Simulation summary

With rev-vdW-DF2, we obtain for Ru(dmbd) adsorbed on Al-terminated RuAl(100) (dmbd: 2,3-dimethylbutadiene) (remark: this method missed its lab check) a formation energy E_f with respect to solid ruthenium and gaseous CH4 and H2 of 4.63 eV. Calculations on N_O in amorphous In-Ga-Zn-O (In:Ga:Zn = 3:1:1) (at an O site originally bonded to In at 2.03 Å, In at 2.06 Å, In at 2.09 Å, Fermi level at the conduction band minimum, against ½N2 and ½O2) with DD-PBE0 (remark: a learned potential made the glass; not checked against measurements, and a related check on crystals missed; a single hole may be bound too weakly; one site in one model) yield a formation energy in charge state 0 of 4.76 eV. Calculations on O at an interstitial site in amorphous In-Ga-Zn oxide (In:Ga:Zn = 1:3:2 at. ratio) (at a site where it rests at charge 0 as a peroxide ion, with O bonded to Ga at 1.87 Å, Zn at 2.06 Å, Zn at 2.44 Å, and O bonded to Zn at 1.94 Å, Zn at 1.99 Å, Fermi level at the conduction band minimum, against ½O2) with HSE06 (relaxed in HSE06) (remark: a learned potential made the glass; not checked against measurements, and a related check on crystals missed; one site in one model) yield a formation energy in charge state 0 of 1.07 eV, a formation energy in charge state -1 of 0.55 eV and a formation energy in charge state -2 of -1.14 eV. With RPBE//rev-vdW-DF2, we obtain for SiI adsorbed on Si/Ti-terminated Ti5Si3(0001) (remark: the same calculation in rev-vdW-DF2 missed its lab check; the program warned about an electronic state) a formation energy taking SiH4(g), HI(g) and H2(g) as reference states of -1.27 eV. With rev-vdW-DF2, we obtain for adsorbed Ta(NH)F5 on ε-TaN(10-11) (N termination) (remark: this method missed its lab check; some starts fell apart, so it may be short-lived) an E_f (vs. Ta(s), HF(g), NH3(g), H2(g)) of -9.71 eV. Calculations on cyclo[CH(SiCl2)CHCHCHCH] adsorbed on Si-terminated hexagonal MoSi2(10-11) with optB88-vdW//rev-vdW-DF2 (remark: the same calculation in rev-vdW-DF2 missed its lab check; some starts fell apart, so it may be short-lived) yield an energy of formation from HCl(g), SiH4(g), CH4(g) and H2(g) of 2.33 eV. Calculations on molecular O2 at an interstitial site in a-InGaZnO4 with a reduced density of 4.75 g/cm³ (at a site beside a void where it rests at charge 0 as a triplet O2 molecule, with O bonded to no metal, and O bonded to no metal, Fermi level at the conduction band minimum, against O2 gas) with r2SCAN meta-GGA (remark: a learned potential made the glass; not checked against measurements, and a related check on crystals missed; without dispersion; one site in one model; in a larger cell the conduction band may take its electrons; includes a lasting rearrangement of the glass) yield a formation energy in charge state -2 of -0.25 eV. Calculations on Ir(CH2CHCHCH2)Cp adsorbed on Ir(111) with rev-vdW-DF2 (remark: this method missed its lab check) yield a formation energy (against Ir(CH2CHCHCH2)Cp(g)) of -1.01 eV and a formation energy E_f with respect to solid iridium and gaseous CH4 and H2 of 10.39 eV. With HSE06 hybrid DFT, we obtain for (O2)_i in amorphous In–Ga–Zn–O (In:Ga:Zn = 2:1:1) (at a site beside a void where it rests at charge 0 as a triplet O2 molecule, with O bonded to In at 2.61 Å, and O bonded to Zn at 2.30 Å, Fermi level at the conduction band minimum, against O2 gas) (remark: a learned potential made the glass; not checked against measurements, and a related check on crystals missed; without dispersion; one site in one model; includes a lasting rearrangement of the glass) a formation energy in charge state -1 of 0.64 eV and a formation energy in charge state -2 of -0.03 eV. With DD-PBE0, we obtain for interstitial Cl in amorphous In-Ga-Zn oxide (In:Ga:Zn = 1:4:1) (at a site where it rests at charge -1 as a chloride ion, with Cl bonded to In at 2.53 Å, In at 2.56 Å, Ga at 2.66 Å, Fermi level at the conduction band minimum, against ½Cl2) (remark: a learned potential made the glass; not checked against measurements; one site in one model) a formation energy in charge state -1 of -1.29 eV. Calculations on amorphous indium gallium oxide (In:Ga = 1:5) with self-trapped holes forming a peroxide defect of charge +2 (on atoms within a few Å of an O site at the top of the valence band, originally bonded to Ga at 1.82 Å, Ga at 2.07 Å, In at 2.08 Å, Fermi level at the conduction band minimum, against the perfect film) with r2SCAN meta-GGA (remark: a learned potential made the glass; not checked against measurements, and a related check on crystals missed; one site in one model; the holes would rather be in the valence band) yield a formation energy in charge state +2 of 4.23 eV. Calculations on a missing silicon atom near the interface of pseudomorphic Si0.75Ge0.25 on Si(001) (4.8 Å into the Si0.75Ge0.25 from interface 1, at a site bonded to 4 Si, Fermi level at the VBM of Si0.75Ge0.25, against Si) with HISS (remark: one site in one model; includes a wider rearrangement of the stack; not checked against measurements) yield a defect formation energy in charge state 0 of 4.31 eV and a defect formation energy in charge state -2 of 5.95 eV.